Simulation summary

Calculations on Cu3Au-type InNi3 with HSEsol yield an electronic density of states near the Fermi level (within about 0.4 eV) of 0.310 states/eV per atom, a spin polarisation of the electronic states near the Fermi level of -9.28 % and a maximum local spin moment of 0.543 μ_B.